| formula | system | method | remark | result |
|---|---|---|---|---|
| N on O's site near the interface of amorphous SiO2 on amorphous InGaZnO4 | 1.3 Å into the amorphous InGaZnO4 from interface 1, at a site bonded to 1 Ga + 2 In | HSE06 hybrid DFT | one site in one model; a metastable level; not converged with the cell's size; this method missed its lab check | +1/0 CTL referenced to the VBM of amorphous InGaZnO<sub>4</sub> 1.27 eV; thermodynamic transition level (+1/0), energy below the conduction band minimum of amorphous InGaZnO<sub>4</sub> 1.36 eV; +1/0 CTL referenced to the VBM of amorphous SiO<sub>2</sub> 1.64 eV; thermodynamic transition level (+1/0), energy below the conduction band minimum of amorphous SiO<sub>2</sub> 5.83 eV |
| oxygen vacancy with incorporated nitrogen near the interface between amorphous Al<sub>2</sub>O<sub>3</sub> and the amorphous InGaZnO<sub>4</sub> beneath it | 1.2 Å into the amorphous Al2O3 from interface 1 | HSE06 hybrid DFT | one site in one model; the passivant doesn't stay bonded at the defect; includes a wider rearrangement of the stack; an unsure charge correction; this method missed its lab check | +5/+3 CTL referenced to the VBM of amorphous InGaZnO<sub>4</sub> 1.26 eV |
| W_Ga-H complex near the a-HfO<sub>2</sub>/a-InGaZnO<sub>4</sub> interface | 1.4 Å into the amorphous InGaZnO4 from interface 1 | r2SCAN meta-GGA | one site in one model; one charge is only metastable; the glass itself may hold the carrier; includes a wider rearrangement of the stack; not checked against measurements | +3/+2 CTL referenced to the VBM of amorphous InGaZnO<sub>4</sub> 1.73 eV |